formula	system	theory	remark	spin population summed over all Hf atoms [electrons]	spin population summed over all Ir atoms [electrons]	spin population summed over all O atoms [electrons]
m-HfO2	interstitial Ir atom, defect charge 0, electron spin 1/2, point symmetry ~C1	HSE	this charge is never the stable one	0.08	0.58	0.34